Simulation summary

According to HSE, InN6Sc2Y3 (space group P-3m1, #164) has a theoretical widest band gap in the vicinity of the Fermi level of 1.405 eV and a theoretical E_LUMO − E_HOMO of 1.405 eV.